Calculations on tetragonal Mg3Ag2 (107) [I4/mmm] with r²SCAN yield a WF of 3.83 eV.